First-principles data

r2SCAN + spin-orbit coupling run on Y2Cu2In (P4/mbm), r2SCAN structure finished: ρ₀λ product along a (constant mean free path approximation) = 17.7 ×10⁻¹⁶ Ω m², ρ₀λ product along c (constant mean free path approximation) = 9.20 ×10⁻¹⁶ Ω m², ρλ product (constant mean free path, from the direction-averaged conductivity) = 13.5 ×10⁻¹⁶ Ω m²
PBEsol on HSE06 geometries run on α-quartz GeO2, oxygen vacancy, charge +1, spin 1/2, about C1 symmetry, nucleus: O with 2 Ge at 1.74 to 1.77 Å, 1.77 Å from the atom with the most spin, the higher in isotropic coupling's size of 2 such (remark: this charge is never the stable one) finished: a_iso(¹⁷O) = -106 MHz, anisotropic part b of the ¹⁷O hyperfine interaction (A∥ = a_iso + 2b) = -12.3 MHz, ¹⁷O quadrupolar coupling constant C_Q = -7.79 MHz, atomic spin population (Voronoi partitioning) = 0.087 electrons
r²SCAN run on amorphous In-Ga oxide (In:Ga = 1:1), In atom (bonded to 6 O; 3.18 Å from the defect) at interstitial H (charge -1; as a hydroxyl; nearest metals Ga at 2.5 Å, In at 2.6 Å, In at 2.8 Å, In at 2.9 Å and In at 3.0 Å) (remark: not checked against measurements; a learned potential made the glass; metals trap two of the electrons, and in HSE06 such forms are almost never as stable as charge +1; includes a lasting rearrangement of the glass; without the cell's charged background, about 0.2 eV higher per unit of positive charge; with the core hole its sign may differ) finished: In 1s binding energy shift in the initial-state approximation, relative to the In mean in the pristine film = -0.52 eV, initial-state In 1s core-level shift (CLS) from the same atom's binding energy in the pristine structure = -0.21 eV
r2SCAN+rVV10//rev-vdW-DF2 run on the reaction SiH2N(C(CH3)(NCH(CH3)2))(CH(CH3)2)* → iPr-amd* + SiH2* on Ni-terminated δ-Ni2Si(100) (axes b < a < c), iPr-amd: N,N'-diisopropylacetamidinate (remark: the same calculation in rev-vdW-DF2 missed its lab check) finished: activation energy (E_a) relative to the adsorbed reactant state = 0.66 eV
HISS run on an O vacancy with added N near the interface of amorphous HfO2 on amorphous In3GaZn2O8, 0.1 Å into the amorphous HfO2 from interface 1 (remark: one site in one model; a lower structure may be missing; includes a wider rearrangement of the stack; not checked against measurements) finished: passivation energy with respect to molecular N2 for E_F at midgap of amorphous In3GaZn2O8 (exothermic < 0) = 2.20 eV, energy of reaction for passivation from NH3 with 3/2 H2 given off, Fermi energy at midgap of amorphous In3GaZn2O8 (negative = exothermic) = 3.43 eV
r2SCAN+rVV10 run on a-HfO2 with a surface OH coverage of 6.7 per nm², reaction O-H* + MoO2Cl2 → O-MoO2Cl* + HCl at a full inhibitor layer of aniline (bound by aniline + OH* → C6H6N* + H2O; 4.2 per nm²), less one molecule per cell,, 1.19 nm² cell (remark: not checked against measurements; a higher saddle may lie on the way; one patch of a glass that a learned potential made) finished: energy of the transition state with respect to the separated reactants = -0.03 eV, ΔE‡ (from the adsorbed state) = 1.26 eV, ΔE_TS, inhibited minus uninhibited surface, each at its best site = 1.09 eV
GGA-PBEsol run on Ruddlesden-Popper Ca4Hf3O10, stress-free, space group P21/c, the ideal Ruddlesden-Popper cell's axes a ≤ b (remark: not checked against measurements; the Ruddlesden-Popper cell can't hold tilts that may lower it) finished: mean octahedron–anion–octahedron bond angle = 146.3 degrees, largest deviation of α, β or γ from 90° = 1.7 degrees
transition-state theory on HSE06-D3(BJ)//r2SCAN+rVV10 run on a-Al2O3 with a surface OH coverage of 7.2 per nm², reaction O-[C3H9Si]* + Mo(NMe2)4 → O-Mo(NMe2)3* + [C3H9Si]NMe2 (Mo(NMe2)4 = tetrakis(dimethylamido)molybdenum) at a full inhibitor layer of (dimethylamino)trimethylsilane (bound by SiMe3(NMe2) + H* → SiC3H9* + C2H7N; 2.7 per nm²), less one molecule per cell,, 1.11 nm² cell, gas at 10 Pa (remark: not checked against measurements; an unconfirmed saddle; one patch of a glass that a learned potential made; the slab has a lower form; with estimated vibrations) finished: log k (base 10, k in s⁻¹) for the surface reaction from the adsorbed state at 250 °C = -13.2
r2SCAN+rVV10 run on Si(100)-(2×1)-H phase with all dimers doubly occupied as H–Si–Si–H, gain peak (mostly the Si-H stretch of SiH bonded to three Si) in the infrared difference spectrum (after less before, reacting groups only, field normal to the surface, 20 cm-1 line width) of the step Si-H* + Hf(NEtMe)4 → Si-Hf(NEtMe)3* + HNEtMe, 1.2 nm² cell (remark: the product may have lower forms) finished: ω_harm = 2133 1/cm
r²SCAN run on Pd segregated at the Σ9 (221)[1-10] symmetric tilt grain boundary in fcc Cu, one solute atom per 0.77 nm² (remark: only its sign was checked against measurements) finished: Rice-Wang strengthening energy per solute atom (positive = strengthening, negative = embrittling), solute in its most stable site on either fracture surface = -0.03 eV, solute-induced change in work of separation, with the solute at its most stable site on either fracture surface = -0.01 J/m^2
r2SCAN+rVV10 run on a-Na2Si2O5, reaction Na-O + H2O → Na-OH + H-O of one molecule with one Na-O bond, at one 2.2 Å bond picked for a low transition state and for a low product, with the attacked Na bonded to 3 O, and the leaving O to 1 Si and 2 Na at angles of 87° and 145° to the bond, at the transition state (remark: a learned potential made the glass; other bonds change too; the product is barely a minimum) finished: separation between the Na under attack and the departing O = 3.42 Å, interatomic distance from the attacked Na center to the O of the reacting molecule = 2.22 Å, O–H distance (O from the molecule, H the transferred atom) = 2.11 Å, distance between the leaving O and the transferred H = 0.99 Å
r2SCAN + spin-orbit coupling + Boltzmann transport with a constant relaxation time run on pyrite-type RhTe2, r2SCAN structure (remark: the same calculation in r2SCAN missed its lab check on Hall coefficients for a constant mean free path) finished: ordinary low-field Hall coefficient R_H at 295 K (negative for electrons) = -3.69 ×10⁻¹⁰ m³/C
rev-vdW-DF2 run on CH2CHC(O)CHCCHC adsorbed on the Rh (111) facet (remark: this method missed its lab check) finished: formation energy relative to CH4(g), H2O(g) and H2(g) = 6.86 eV
ωB97X-D3(BJ) run on product complex of the gas-phase protolysis Mo(CH2CHCH2)Cp(CO)2 + HCl → Mo(CH2CHCH2)Cl(CO)2 + CpH, singlet finished: scissile Mo–C bond distance = 2.24 Å, Mo-C MBO (bond broken on reaction) = 2.50, scissile H–Cl bond distance = 2.48 Å, H-Cl MBO (bond broken on reaction) = 0.02, Mo-Cl bond distance (bond that forms during the reaction) = 2.55 Å, molybdenum-chlorine bond order from Mayer analysis for the bond that the reaction forms = 0.86
binary-encounter-Bethe (BEB) theory on Hartree-Fock orbitals with an ωB97M-V threshold run on gaseous Ti(NEtMe)2, name: bis(ethylmethylamido)titanium (remark: not checked against measurements; Hartree-Fock's electronic state may differ from DFT's) finished: total ionisation cross section σ_ion for 8 eV electrons = 0.429 Å², total ionisation cross section σ_ion for 10 eV electrons = 1.12 Å², total ionisation cross section σ_ion for 12 eV electrons = 2.07 Å², total ionisation cross section σ_ion for 15 eV electrons = 4.24 Å², total ionisation cross section σ_ion for 20 eV electrons = 9.41 Å², total ionisation cross section σ_ion for 30 eV electrons = 17.1 Å²
r²SCAN run on amorphous InGaZnO4, Zn atom (bonded to 5 O; 2.62 Å from the defect) at interstitial H (charge -1; as a hydroxyl; nearest metals Zn at 2.6 Å, Zn at 2.7 Å, In at 2.7 Å, Ga at 3.1 Å and Ga at 3.3 Å) (remark: not checked against measurements; a learned potential made the glass; metals trap two of the electrons, and in HSE06 such forms are almost never as stable as charge +1; includes a lasting rearrangement of the glass; without the cell's charged background, about 0.2 eV higher per unit of positive charge; with the core hole its sign may differ) finished: Zn 1s binding energy shift in the initial-state approximation, relative to the Zn mean in the pristine film = 0.28 eV, initial-state Zn 1s core-level shift (CLS) from the same atom's binding energy in the pristine structure = 0.24 eV
HSE06 on r2SCAN+rVV10 geometries run on Mg-substituted m-phase Hf0.5Zr0.5O2 (P21/c) with a Mg cation fraction of 3.12% and a compensating O-vacancy fraction of 1.56%, clamped to the polar phase's (001) plane at -2% biaxial strain, in its own lowest orientation, one quasi-random Zr16Hf15MgO63 cell (remark: not checked against measurements) finished: relative energy with respect to the ferroelectric Pca2_1 film = -49.1 meV per formula unit
r²SCAN run on Au2Al (Pnma), r2SCAN structure, axes b < a < c finished: average carrier speed at the Fermi level = 11.0 ×10⁵ m/s
HSE06 on r2SCAN geometries run on amorphous InGaZnO_x (In/Ga/Zn molar ratio 2/2/1), O atom (bonded to 1 In and 2 Ga; 2.05 Å from the defect) at interstitial H (charge +1; as a hydroxyl; nearest metals Ga at 2.4 Å, Zn at 2.5 Å, Ga at 2.5 Å, Ga at 2.8 Å and In at 2.9 Å) (remark: such values missed their lab check; a learned potential made the glass; includes a lasting rearrangement of the glass) finished: NQCC C_Q for ¹⁷O = 5.23 MHz
RPBE on rescaled r2SCAN geometries run on W (Im-3m), phosphorus interstitial defect, most stable site, P next to 6 W, P taken from P2 gas (remark: not checked against measurements) finished: heat of solution without zero-point correction = 4.79 eV, ZPE-corrected solution energy (ZPE from r2SCAN) = 4.86 eV
r²SCAN run on amorphous Ga-Zn-O with Ga:Zn = 2:1, Ga atom (neighbours O at 1.78, 1.82, 1.89 and 2.00 Å; nearest metal Ga at 2.75 Å; 2.42 Å from the defect) at an O vacancy (charge +1; the missing O was bonded to 2 Ga and 1 Zn; nearest metals Ga at 1.5 Å, Zn at 2.3 Å, Ga at 2.4 Å, Ga at 3.0 Å and Ga at 3.1 Å) (remark: a learned potential made the glass; this form is never the stable one in HSE06) finished: s-projected atomic spin population (PAW sphere) = 0.002 electrons, p-electron spin moment of the atom within its PAW sphere = 0.010 electrons, n_d↑ − n_d↓ in the atom's PAW sphere = 0.008 electrons
r2SCAN+rVV10 run on bare (10-10) surface of wurtzite ZnO, top Zn atom (originally bonded to 3 O) carrying 2 Cl and 2 PEt3 (the surface has 2 H on its O atoms), 1.34 nm² cell finished: Zn Bader charge = 1.00 e, combined Bader charge of the ligands = -0.89 e, outward displacement of the Zn atom = 2.43 Å, shortest surface bond of the Zn atom = 1.95 Å, number of surface bonds retained by the Zn atom = 1
ωB97M(2)//PBE0-D3(BJ) run on gas-phase reaction Zr(OMe)3(OiPr) → Zr(OH)(OMe)3 + propene (remark: not checked against measurements) finished: enthalpy of reaction at 298 K = 71.2 kJ/mol
rev-vdW-DF2 run on solid Ga(C6H15N)Cl3 (C6H15N has SMILES CCN(CC)CC), molecular crystal, space group Pna21, 4 formula units per primitive cell, hypothetical packing copied from the Al analogue, an ordered model of a disordered crystal finished: volumetric mass density = 1.670 g cm⁻³, shortest lattice parameter = 7.157 Å, middle lattice constant = 11.816 Å, greatest of the three unit-cell edge lengths = 13.041 Å